Calculated properties

clean (010)-oriented NiSi surface (Pnma convention, b shorter than a and c), C atom (bonded to H and 2 C, and to Ni of the surface; one of 2 alike) of intact adsorbed aniline, coverage 0.89 per nm²
functional: PBEsol ΔSCF on r²SCAN+rVV10 geometries
remark: not checked against measurements; the thin slab distorts; the surface is metastable, as it has a lower form
C 1s CLS after adding the surface's pre-adsorption work function (ref. C in gas-phase aniline, bonded to H and 2 C, non-H neighbours at 1.39 and 1.39 Å): -0.50 eV

missing oxygen atom in amorphous In-Ga-Zn oxide with In, Ga and Zn in the atomic ratio 2:1:2, 161-atom sample no. 2
functional: r²SCAN
remark: a learned potential made the glass; not checked against measurements; the RPA puts such levels lower in energy
EC − ε(+2/0) with each charge state at its lowest-energy site: -0.38 eV

alpha-aluminum oxide (space group R-3c, no. 167), hydrogen interstitial defect, charge 0, spin 1/2, about S6 symmetry, nucleus: H with 2 Al at 1.93 Å and 6 O at 2.03 Å, part of the defect and with the most spin
functional: PBEsol on HSE06 geometries
remark: this charge is never the stable one
A_iso(¹H): 1278 MHz
axial component b of the ¹H hyperfine tensor (with A∥ = a + 2b): 8.18 MHz
site spin magnetisation (Voronoi-cell integration): 0.611 electrons

zinc-blende cadmium sulphide (space group F-43m, no. 216), silicon interstitial defect
functional: r²SCAN with HSE06 band edges
remark: a lower state may be missing; the guest may have taken a host atom's site; a further charge may be stable
highest thermodynamically stable charge state: 4 e

reaction 3 Ir(CH2CHCH2)(CO)3(g) + 5 SiH3CH3(g) → Ir3Si5(s) + 3 CH3CHCH2(g) + 5/2 C2H4(g) + 9 CO(g) + 17/2 H2(g)
functional: optB88-vdW//rev-vdW-DF2
remark: this method missed its lab check, putting depositions too far uphill
ΔEel for the reaction: 3.34 eV
thermodynamic driving force as ΔG of reaction at 200 °C, each gas at 1 bar: -6.59 eV
thermodynamic driving force as ΔG of reaction at 300 °C, each gas at 1 bar: -8.45 eV
thermodynamic driving force as ΔG of reaction at 400 °C, each gas at 1 bar: -10.30 eV

diamond cubic silicon, complex of a substitutional nitrogen dopant and a substitutional platinum dopant, charge 0, spin 1/2, about C1 symmetry, nucleus: Si with 4 Si at 2.35 to 2.38 Å, 3.81 Å from the atom with the most spin
functional: PBEsol on HSE06 geometries
remark: this charge is never the stable one
site spin magnetisation (Voronoi-cell integration): 0.036 electrons

transfer of an acetylacetonate ligand from Ru(acac)(CO)2* to the Ru(0001) surface, leaving Ru(CO)2*, acac: acetylacetonate
functional: r²SCAN+rVV10//rev-vdW-DF2
remark: the same calculation in rev-vdW-DF2 missed its lab check
barrier height from the adsorbed reactant to the transition state: 0.85 eV

4H-silicon carbide, carbon divacancy, on the hexagonal site of C and the quasi-cubic site of C, net spin 1 μB at charge +3 and 0 μB at charge +2
functional: DD-r²SCAN
remark: the pair isn't bound at some charges; such values missed their lab check
Eem^vert (e⁻ capture, initial q = +3): 2.23 eV
vertical photoionization energy for hole emission from charge state +3: 1.28 eV

amorphous SiO2 with 4.1 OH/nm², reaction [C6H5N]H* + MoO2Cl2 → [C6H5N]MoO2Cl* + HCl at a full inhibitor layer of aniline (bound by aniline + OH* → C6H6N* + H2O; 3.4 per nm²), 1.45 nm² cell, gas at 10 Pa
functional: transition-state theory on rev-vdW-DF2//r²SCAN+rVV10
remark: not checked against measurements; one patch of a glass that a learned potential made; the slab has a lower form; with estimated vibrations
lg(r_net / s⁻¹) per site, competing pathways excluded, T = 250 °C: -13.1
lg(r_net / s⁻¹) per site, competing pathways excluded, T = 400 °C: -10.3
lg(r_net / s⁻¹) per site, competing pathways excluded, T = 550 °C: -8.4

coincidence interface of RuAl(110) with Ta-terminated WC-type TaN(0001), matched at 6:10 surface cells, rotated by 24.7°, TaN strained by 1.6% and -0.5%
functional: r²SCAN
remark: an idealized interface
closest approach of Al and N atoms across the interface: 3.94 Å
closest approach of Al and Ta atoms across the interface: 2.65 Å
closest approach of Ru and N atoms across the interface: 3.70 Å
closest approach of Ru and Ta atoms across the interface: 2.45 Å

Sr-site-substituted SrTiO3 in the perovskite structure (4 Ca per 8 f.u.), one quasi-random cell, (001) film at +2% biaxial strain, space group Pm, pseudocubic axes a ≤ b, single domain at 0 K and fixed strain
functional: r²SCAN+rVV10 with PBEsol's Born charges and ε∞
remark: this method missed its lab check; the perovskite cell's tilts and polarity may come from its cation order; for one orientation of the dopants; the cell is polar, so this may be a frozen ferroelectric's response; omits the quantum motion that keeps real SrTiO3 non-polar
min. principal dielectric constant (static): 29.2
median eigenvalue of the static permittivity tensor εs: 64.4
largest eigenvalue of the static dielectric tensor: 93.2

one Mo atom on free-standing graphene with a six-atom hole (one ring) whose 6 rim atoms are replaced by N
functional: r²SCAN+rVV10
remark: not checked against measurements; the atom falls into the opening, which then holds it; leaving the opening costs more
energy barrier for passing through the monolayer from the landing site: 0.00 eV

symmetric [1-10] tilt grain boundary on the (112) plane of C11b MoSi2 containing S in place of Mo, 1.22 solute atoms per nm²
functional: r²SCAN
remark: not checked against measurements
segregation energy from the same sort of site in bulk MoSi2 (negative if bound) at the most stable site: -2.14 eV

low-density amorphous InGaZnO4 (4.75 g/cm³), O atom (bonded to 2 In and 1 Ga at 1.82 to 2.18 Å), defect-free, quenched sample 1
functional: LAK on r²SCAN geometries
remark: such values missed their lab check; a learned potential made the glass
¹⁷O quadrupole coupling C_Q (eQV_zz/h): 4.04 MHz

gas-phase electron-impact dissociative ionization WH3 + e⁻ → H⁺ + WH2 + 2e⁻
functional: B2GP-PLYP-D3(BJ)//ωB97X-D3(BJ)
remark: not checked against measurements
0 K thermochemical threshold energy: 16.44 eV

clean (100) surface of TiN, reaction C6H9* + H2O → hexyne + OH* at a full inhibitor layer of 3-hexyne (bound by hexyne → C6H9* + ½ H2; 2.8 per nm²), 1.78 nm² cell, gas at 10 Pa
functional: transition-state theory on optB88-vdW//r²SCAN+rVV10
remark: r2SCAN+rVV10 missed its lab check on layers' densities and losses
Ea(from adsorbed state, 250 °C) in the Arrhenius rate law: 0.45 eV
log10 of the surface reaction rate constant relative to the adsorbed state, k in s⁻¹, T = 250 °C: 8.6
log10 kr (reverse reaction, kr in s⁻¹) at 250 °C: 4.7
−kB d ln k_des/d(1/T) of the gaseous product at 250 °C: 1.21 eV
log10 of the desorption rate constant of the gaseous product in s⁻¹ at 250 °C: 6.4
log10 of the probability of reaction per gas-surface collision at 250 °C: 0.0

bixbyite indium(III) oxide (space group Ia-3, no. 206), indium-site vanadium, on the In site with 6 O neighbours at a mean 2.19 Å, net spin 1 μB at charge +1 and 2 μB at charge 0
functional: HSE
mass-weighted structural difference ΔQ = (Σ mi ΔR_i²)^½ between charge states +1 and 0: 1.87 amu^½ Å
largest shift in atomic position between the relaxed +1 and 0 charge states: 0.22 Å

gas-phase reaction [Ti(NHMe)4]2 → 2 Ti(NHMe)4
functional: a collision-limit estimate on PBE0-D3(BJ)
remark: not checked against measurements
upper bound on log10(k∞/s⁻¹) at 200 °C: 11.8

breakdown of CH2C already adsorbed on molybdenum (321) into CH2* and adsorbed C
functional: harmonic transition-state theory on r²SCAN+rVV10//rev-vdW-DF2
remark: the same calculation in rev-vdW-DF2 missed its lab check on barriers
200 °C forward rate constant, log10(k/s⁻¹): 1.3
300 °C forward rate constant, log10(k/s⁻¹): 3.5
400 °C forward rate constant, log10(k/s⁻¹): 5.0
log10 of the reverse rate coefficient in s⁻¹ per surface site at 300 °C, for unit coverages of the reacting species: 3.8

clean C54-TiSi2(001), surface Ti atom (bonded to 8 Si, and to S of the adsorbate; level with the adsorbate-free surface's top heavy atom) beside intact adsorbed MeSH, coverage 0.64 per nm²
functional: r²SCAN ΔSCF on r²SCAN+rVV10 geometries
remark: its lab check passed, but had no case like this; the thin slab distorts; the surface is metastable, as it has a lower form
Ti 2p3/2 chemical shift referenced to the substrate's own Ti 2p3/2 line: 0.51 eV
Ti 2p3/2 BE shift from the substrate line (initial-state part only): 0.84 eV
core-hole screening contribution to the Ti 2p3/2 BE shift relative to the substrate signal: -0.33 eV

reaction Ni(acac)* + H* → Ni* + Hacac* on Al/Ni-terminated NiAl(110), Hacac: acetylacetone (enol), acac: acetylacetonate
functional: harmonic transition-state theory on optB88-vdW//rev-vdW-DF2
remark: the same calculation in rev-vdW-DF2 missed its lab check on barriers; the saddle is only one stage's, and another may be higher; DFT didn't follow the whole path
base-10 logarithm of the per-site forward rate constant in s⁻¹ at 200 °C and unit coverages: -2.6
base-10 logarithm of the per-site forward rate constant in s⁻¹ at 300 °C and unit coverages: 0.1
base-10 logarithm of the per-site forward rate constant in s⁻¹ at 400 °C and unit coverages: 1.8
log10 of the reverse rate coefficient in s⁻¹ per surface site at 300 °C, for unit coverages of the reacting species: 13.0

amorphous SiO2 on amorphous InGaZnO4, Si atom (bonded to 4 O at 1.61 to 1.63 Å; 5.5 Å into the amorphous SiO2 from the interface) in a stack
functional: HSE
remark: one small model of the interface
ground-state IAO charge of Si: 1.82 e

the gas-phase dissociation Sn(NH2)4⁺ → Sn(NH2)3 + NH2⁺
functional: ωB97M-V//ωB97X-D3(BJ)
remark: not checked against measurements
D(0 K): 5.83 eV

slab model of the monoclinic Hf0.5Zr0.5O2 (-111) surface (P21/c, free-standing, 5 cation layers), Hf and Zr in alternate planes, at -1.5% biaxial strain, bare
functional: r²SCAN+rVV10
remark: not checked against measurements
normal stress along the film's 6.62 Å in-plane cell edge for bulk material under identical strain (compression negative): -6.38 GPa
transverse in-plane stress in an equally strained bulk crystal (⊥ to the cell's 6.62 Å side, tension taken as positive): -7.45 GPa
magnitude of the in-plane shear component of the bulk stress tensor at the same strain (x along the 6.62 Å cell vector): 0.89 GPa
longitudinal surface stress along the 6.62 Å edge of the surface cell (negative if compressive): 3.71 N/m
surface stress ⊥ 6.62 Å cell edge (+ tensile, − compressive): 2.40 N/m
surface shear stress magnitude along the 6.62 Å cell vector: 0.12 N/m